rutile GeO2, Mo on the Ge site, Q = 0, S = 1, pseudo-D2h symmetry by HSE06 → total net spin on germanium atoms 0.07 electrons, total net spin on molybdenum atoms 1.57 electrons, total net spin on oxygen atoms 0.36 electrons